Computed values

tetragonal Cr$_{2}$Pt$_{3}$ (I4/mmm) / PET-OMat-S (machine-learned potential) / second-order elastic constant C$_{44}$: 112.8 GPa / Hill-averaged Poisson ratio: 0.290 / polycrystalline longitudinal sound velocity: 4.750 km/s / polycrystalline transverse sound velocity: 2.585 km/s / Θ$_{D}$ (elastic): 356.8 K
cubic Be$_{2}$RuH$_{6}$ (Fm$\bar{3}$m) / DD-PBE0 / calculated E$_{gap}$: 3.3 eV
cubic Cs$_{2}$RbAlF$_{6}$ (Fm$\bar{3}$m) / GGA-PBEsol / cell volume per atom: 18 A^3/atom
orthorhombic Cu$_{2}$InGaSe$_{2}$S$_{2}$ (Fmm2), under uniaxial strain of -1.5% in the [010] direction / r²SCAN (remark: without LO-TO splitting) / highest-frequency Γ mode without LO–TO splitting: 330 1/cm
cubic In$_{2}$O$_{3}$, -1.2% biaxial strain parallel to (001) / GW (G₀W₀@r2SCAN) / calculated E$_{gap}$: 2.1 eV; vs expt.: unstrained In2O3 (cubic bixbyite, Ia-3): band gap 2.9 eV (indirect)
hexagonal CoCu$_{2}$ (P$\bar{6}$2m) / GGA-PBEsol / second-order elastic constant C$_{13}$: 101.2 GPa / second-order elastic constant C$_{33}$: 358.3 GPa / second-order elastic constant C$_{44}$: 15.61 GPa / largest atomic spin magnetic moment: 1.555 μ_B / Hill-averaged Poisson ratio: 0.387
Cd3Zn3S2Se4 (P3m1) / r2SCAN+rVV10 / harmonic mean of the directional hole effective masses: 0.379 mₑ
orthorhombic GaAl$_{4}$Sb$_{5}$ (Imm2) / r²SCAN (remark: without LO-TO splitting) / highest-frequency Γ mode without LO–TO splitting: 324 1/cm